Computed values

Crystal  Space group  Method  Colour CIELAB (L*)  Colour CIELAB (a*)  Colour CIELAB (b*)  Colour CIELAB (C*)
Zr<sub>4</sub>FeCo<sub>3</sub>  I4/mmm  r2SCAN  76  0.00  0.00  1
Zn3Cr3O8  R-3m  r2SCAN+U  43  1  -5  5
Y3Ir2PtSn3  P-62m  r2SCAN  74  3  -1  3
AcHg<sub>2</sub>Al<sub>2</sub>  P4/nmm  r2SCAN  80  1  0.00  1
Sr2CaZnN  P4/mmm  r2SCAN+rVV10  58  -6  -8  10
Zr<sub>4</sub>PtC<sub>2</sub>  Cmcm  r2SCAN  72  1  9  9
Y<sub>4</sub>MgRh<sub>5</sub>  P4/mmm  r2SCAN  75  2  18  18
Cu<sub>15</sub>Zn<sub>4</sub>Si  P4/mmm  r2SCAN  87  3  17  18